Simulation summary

amorphous In-Ga-Zn oxide (In:Ga:Zn = 10:1:1), O atom (bonded to 4 In; to 3 In without the defect; 2.72 Å from the defect) at an O vacancy holding two H (charge +2; as one H on metal and a hydroxyl; the missing O was bonded to 3 In and 1 Zn; nearest metals In at 1.9 Å, In at 2.3 Å, Zn at 2.6 Å, In at 2.8 Å and In at 3.4 Å) | r2SCAN (remark: such values missed their lab check; a learned potential made the glass) | ¹⁷O quadrupolar coupling constant C_Q -2.32 MHz | ηQ 0.85
rhodium metal (Rh) (Fm-3m, #225), B trapped at a vacancy, vacancies in thermal equilibrium, B₂H₆ and H₂ partial pressures of 1 bar each, neglecting compound formation | r2SCAN (remark: not checked against measurements) | log₁₀ ceq (dissolved B atoms per host atom, T = 100 °C) -6.1
the third transition state in the aqueous cleavage of the Si-N bond of SiF3-NHSi(OH)3 (a cluster model of silicon nitride) by HF, 3 further explicit waters, etchant at 1 mol/L, associative path; at this point: Si-O forms | B3LYP-D4/C-PCM | d(Si–N) for the bond to the leaving group 1.951 Å | modulus of the imaginary frequency ωi 72 cm⁻¹ | forming Si–O bond distance 2.930 Å | ∠(forming bond, bond to LG) 95 °
the reaction HI* + O* → OH* + I* on Si-terminated tetragonal MoSi2(112) | optB88-vdW//rev-vdW-DF2 (remark: not checked against measurements) | reaction energy at infinite separation of the adsorbed species -1.66 eV
HfO₂ with the antipolar Pbca structure, film constrained in plane to the (011) net of the polar phase, biaxially strained by -3%, in its own energetically favored orientation | LDA (remark: not checked against measurements) | pseudocubic short-axis length 4.963 Å | bpc (apc ≤ bpc ≤ cpc) 4.989 Å | maximum pseudocubic lattice parameter 5.027 Å
amorphous In-Ga-Zn oxide (In:Ga:Zn = 1:3:2), O atom (bonded to 1 In, 1 Ga and 2 Zn; 2.90 Å from the defect) at an O vacancy (charge 0; the missing O was bonded to 1 In, 1 Ga and 1 Zn; nearest metals Zn at 1.5 Å, Ga at 1.6 Å, In at 2.5 Å, Ga at 3.1 Å and Ga at 3.1 Å) | HSE06 on r²SCAN geometries (remark: such values missed their lab check; a learned potential made the glass) | ¹⁷O quadrupolar coupling constant C_Q -2.57 MHz
silicon-I, osmium interstitial defect, charge +1, spin 1/2, about D2d symmetry, nucleus: Si with 4 Si at 2.36 to 2.38 Å and 1 Os at 2.75 Å, 2.75 Å from the atom with the most spin, mean of 2 alike | PBEsol on HSE06 geometries (remark: sensitive to the k-mesh) | local spin population from Voronoi analysis 0.025 electrons
gaseous Si(OH)4, name: tetrahydroxysilane | ωB97M-V without VV10//ωB97X-D3(BJ) (remark: not checked against measurements) | mean electronic polarisability at zero frequency 5.89 Å3
clean (0001) surface of ruthenium, reaction [C2H5S]* + Hf(NMe2)4 → NMe2* + [C2H5S]Hf(NMe2)3 (Hf(NMe2)4 = tetrakis(dimethylamido)hafnium) at a full inhibitor layer of ethanethiol (bound by EtSH → C2H5S* + ½ H2; 6.3 per nm²), less one molecule per cell,, 1.57 nm² slab cell, gas phase at 10 Pa | transition-state theory on rev-vdW-DF2//r²SCAN+rVV10 (remark: not checked against measurements; from a constrained structure, not a true saddle; the final products' energy is unknown; with estimated vibrations) | log10 of the net rate per site in s⁻¹ at 150 °C, ignoring competing reactions -42.7 | log10 of the net rate per site in s⁻¹ at 250 °C, ignoring competing reactions -35.8 | log10 of the net rate per site in s⁻¹ at 350 °C, ignoring competing reactions -31.1
zinc-blende aluminium phosphide, vacancy on Al's site, q = -3, defect density 1×10²⁰ cm⁻³, without phonon-carrier scattering | r²SCAN + T-matrix and Boltzmann transport (remark: this method missed its lab check on dopants that give free carriers; the defect's scattering is probably a little low; the change in the bonds probably reaches beyond the atoms calculated; a lower structure may have been missed; this charge state may not be the stable one) | κph at 300 K for a 20 nm phonon-boundary scattering length 9.78 W/m·K | κph at 300 K for a 100 nm phonon-boundary scattering length 17.9 W/m·K | κph at 300 K for a 1000 nm phonon-boundary scattering length 29.5 W/m·K
3-atom Sb cluster on TiN(111) terminated by a complete NH layer at the positions of the next N layer, minimum-energy piled-up or vertical arrangement | r²SCAN+rVV10 (remark: an idealized termination) | shortest Sb-Sb bond length in the cluster 2.73 Å | distance to the nearest surface H atom 2.87 Å | qB(cluster) -0.35 e | net Hirshfeld spin moment of the cluster 1.5 μ_B | adhesion energy from a single-point free-cluster reference at the supported geometry (positive if bound) 0.83 eV
amorphous InGaO_x (In/Ga = 1/2), Ga atom (bonded to 4 O at 1.80 to 1.87 Å), quenched, defect-free, sample ID 2 | r²SCAN with semicore states (remark: such values missed their lab check; a learned potential made the glass) | ⁷¹Ga C_Q -13.9 MHz
a-TiO₂ (4.1 OH/nm²), reaction O-H* + Mo(NtBu)2(NMe2)2 → O-Mo(NtBu)2(NMe2)* + HNMe2 (Mo(NtBu)2(NMe2)2 = bis(tert-butylimido)bis(dimethylamido)molybdenum), 1.46 nm² slab cell, gas phase at 10 Pa | transition-state theory on optB88-vdW//r²SCAN+rVV10 (remark: r2SCAN+rVV10 missed its lab check on sticking probabilities; a lower path may exist; one patch of a glass that a learned potential made; with estimated vibrations) | log10 of the net rate per site in s⁻¹ at 150 °C, ignoring competing reactions 4.2 | log10 of the net rate per site in s⁻¹ at 250 °C, ignoring competing reactions 4.1 | log10 of the net rate per site in s⁻¹ at 350 °C, ignoring competing reactions 4.0 | log10 of the net rate per site in s⁻¹ at 450 °C, ignoring competing reactions 3.6
gas-phase reaction ZrCp2(OMe)2 → ZrCp2(OMe) + OMe | a collision-limit estimate on ωB97M-V//PBE0-D3(BJ) (remark: not checked against measurements) | upper-limit estimate of log10(k∞ / s⁻¹) at T = 200 °C -23.7 | upper-limit estimate of log10(k∞ / s⁻¹) at T = 300 °C -16.2 | upper-limit estimate of log10(k∞ / s⁻¹) at T = 400 °C -11.0
the Σ25 (534)[11-2] symmetric tilt grain boundary in fcc Cu | r²SCAN + Landauer transport (remark: this method missed its lab check) | area-specific resistance 0.223 fΩ m² | ⟨R⟩, average electron reflection probability 20.0 % | Landauer conductance per unit area 0.8968 ×10¹⁵ S/m²
bare alpha-Al₂O₃ (0001), surface O atom (bonded to 5 Al; 2.1 Å below the adsorbate-free surface's top heavy atom; one of 3 alike) beside reacted SiCl4 (split into Cl3Si (on Al and O) and Cl (on Al)), adsorbed at an areal density of 0.73/nm² | r²SCAN on r²SCAN+rVV10 geometries (remark: other products may be lower) | Bader atomic charge q(O) in the electronic ground state -1.70 e | net Bader charge of the core-ionized oxygen atom, core-hole charge included -0.99 e | spread of initial-state O 1s binding-energy shifts over like sites (maximum minus minimum) 0.33 eV
surface-bound Ir(CF₃C(O)CC(CF₃)O)(CO)₂ on iridium (111) | rev-vdW-DF2 (remark: this method missed its lab check) | formation energy referenced to solid Ir and gas-phase CH₄, H₂O, HF and H₂ 11.72 eV
amorphous SiO₂ with a surface OH density of 4.1 nm⁻², band of the O-H stretch of hydrogen-bonded OH bonded to Si (the lower in wavenumber of 2 such; one mode per cell) at the reacting site before the step O-H* + O-SiCl3* → (O)2SiCl2* + HCl (earlier: SiCl4 binds at O-H and loses Cl as HCl), supercell cross-section 1.5 nm² | rev-vdW-DF2 (remark: not checked against measurements; one small patch, and a learned potential made the glass) | absolute IR intensity A per cell (E-field perpendicular to the surface) 0.2 km/mol
polar orthorhombic (Pca21) Hf₀.₅Zr₀.₅O₂ with Cr on 6.25% of the cation sites and compensating vacancies on 1.56% of the O sites, zero stress, single Hf₁₅Zr₁₅Cr₂O₆₃ SQS, single domain, axis 1 ∥ long axis, axis 3 ∥ P (fluorite reference) | HSE06 (remark: not checked against measurements) | piezoelectric coefficient e33 -1.47 C/m² | piezoelectric coefficient e31 -1.66 C/m² | piezoelectric coefficient e32 -1.36 C/m² | piezoelectric coefficient e15 -0.29 C/m² | piezoelectric coefficient e24 0.50 C/m²
tungsten carbide (WC) (P-6m2, #187), nickel diffusion via vacancies, substituting for W, as a complex with a vacant W site | optB86b-vdW on r²SCAN geometries (remark: not checked against measurements; activation energies built on it missed their lab check) | in-plane migration barrier, (001) plane 3.43 eV | Em (3D), upper bound 4.15 eV | highest transition-state energy among the impurity hops, referenced to the ground-state impurity–vacancy complex 2.13 eV
gas-phase reaction HfCpCl3 + Si(NH2)4 → Hf(NHSi(NH2)3)Cl3 + CpH, second reactant: a molecular model of an amino group; surface modeled: silicon nitride | transition-state theory with Eckart tunneling on ωB97M-V//ωB97X-D3(BJ) (remark: not checked against measurements; the pair has a much lower bound form, so the molecule may stay on the site instead; another of the model's groups binds in the highest saddle, which may lie too low) | log10 of the bimolecular rate constant in cm³/(molecule·s) at 100 °C (high-pressure limit) -23.7 | log10 of the bimolecular rate constant in cm³/(molecule·s) at 200 °C (high-pressure limit) -22.2 | log10 of the bimolecular rate constant in cm³/(molecule·s) at 300 °C (high-pressure limit) -21.2 | log10 of the bimolecular rate constant in cm³/(molecule·s) at 400 °C (high-pressure limit) -20.4
RP Ba₃Zr₂O₇, I4/mmm film in (001) orientation, strained 0% along both in-plane directions | r²SCAN+rVV10 (remark: not checked against measurements; functionals give different space groups) | O-projected weight of the valence band edge 0.99 | relative contribution of Zr orbitals to the CB edge 0.89 | relative contribution of Ba orbitals to the CB edge 0.07
clean (111) surface of platinum, reaction Ru(tmm)(CO)3 → Ru(tmm)(CO)2* + CO* (Ru(tmm)(CO)3 = tricarbonyl(trimethylenemethane)ruthenium) at a full inhibitor layer of butanethiol (bound by BuSH → C4H9S* + ½ H2; 5.4 per nm²), simulation cell cross-section 1.67 nm² | rev-vdW-DF2//r²SCAN+rVV10 (remark: not checked against measurements; from a constrained structure, not a true saddle) | ETS − E(separated reactants) 3.59 eV | Ea from the adsorbed state 3.93 eV | ΔETS, inhibited minus uninhibited surface, each at its best site 6.58 eV
single gas-phase pair of neutral H and As atoms, minimum-energy electronic state among those found | scalar-relativistic r²SCAN | highest occupied orbital eigenvalue εH at 0.25 Å -6.40 eV | highest occupied orbital eigenvalue εH at 0.3 Å -6.41 eV | highest occupied orbital eigenvalue εH at 0.35 Å -6.44 eV | highest occupied orbital eigenvalue εH at 0.4 Å -6.49 eV | highest occupied orbital eigenvalue εH at 0.45 Å -6.59 eV | highest occupied orbital eigenvalue εH at 0.5 Å -6.71 eV